Y₂PdSb₂ (space group P4̄m2); r2SCAN+rVV10, with independent particles; 365 nm k value of the film 1.93; optical constant n of the film at a wavelength of 365 nm 2.96
MnCo (space group Pm-3m); r2SCAN, with independent particles; 365 nm k value of the film 3.73; optical constant n of the film at a wavelength of 365 nm 2.95
Mn₃Ni₅ (space group Cmmm); r2SCAN, with independent particles; 365 nm k value of the film 3.51; optical constant n of the film at a wavelength of 365 nm 1.86
UNiGe (space group Pnma); r2SCAN, with independent particles; 365 nm k value of the film 2.46; optical constant n of the film at a wavelength of 365 nm 2.76
SrRh₂Ge₂ (space group I4/mmm); r2SCAN, with independent particles; 365 nm k value of the film 2.37; optical constant n of the film at a wavelength of 365 nm 2.06
CuTi₄Se₈ (space group C2/m); r2SCAN+rVV10, with independent particles; 365 nm k value of the film 1.86; optical constant n of the film at a wavelength of 365 nm 3.06
FeCo₄Al (space group C2/m); r2SCAN, with independent particles; 365 nm k value of the film 2.94; optical constant n of the film at a wavelength of 365 nm 2.34
NaV₂O₄ (space group C2/c); r2SCAN+U with the gap of HSE06, with independent particles; 365 nm k value of the film 0.06; optical constant n of the film at a wavelength of 365 nm 1.90
L21 Au₂TiIn; r2SCAN, with independent particles; 365 nm k value of the film 2.48; optical constant n of the film at a wavelength of 365 nm 2.63
V₃GeN (space group Cmcm); r2SCAN, with independent particles; 365 nm k value of the film 2.34; optical constant n of the film at a wavelength of 365 nm 2.51
ThPt₂ (space group I4/mmm); r2SCAN, with independent particles; 365 nm k value of the film 3.35; optical constant n of the film at a wavelength of 365 nm 2.97
Hf₄CN (space group Imma); r2SCAN, with independent particles; 365 nm k value of the film 1.84; optical constant n of the film at a wavelength of 365 nm 2.05
LuIn₂Sn (space group P4/mmm); r2SCAN, with independent particles; 365 nm k value of the film 3.17; optical constant n of the film at a wavelength of 365 nm 1.64
SrZn₂Sn₂ (space group P2₁/m); r2SCAN, with independent particles; 365 nm k value of the film 3.67; optical constant n of the film at a wavelength of 365 nm 2.23
MgMnFeTaO₆ (space group R3); r2SCAN+U with the gap of HSE06, with independent particles; 365 nm k value of the film 0.42; optical constant n of the film at a wavelength of 365 nm 2.09
Gd₂ReC₂ (space group Pnma); r2SCAN, with independent particles; 365 nm k value of the film 1.98; optical constant n of the film at a wavelength of 365 nm 2.65
Zr5CSb3 (space group P63/mcm); r2SCAN, with independent particles; 365 nm k value of the film 2.27; optical constant n of the film at a wavelength of 365 nm 2.76
Sc2Ir3Ga9 (space group Cmcm); r2SCAN, with independent particles; 365 nm k value of the film 2.87; optical constant n of the film at a wavelength of 365 nm 3.09
Ba₂Cr₂Ti₄O₁₃ (space group C2/m); r2SCAN with the gap of HSE06, with independent particles; 365 nm k value of the film 0.00; optical constant n of the film at a wavelength of 365 nm 2.30
Rb₂Mg₅Ga₃ (space group I4/mmm); r2SCAN, with independent particles; 365 nm k value of the film 3.40; optical constant n of the film at a wavelength of 365 nm 1.37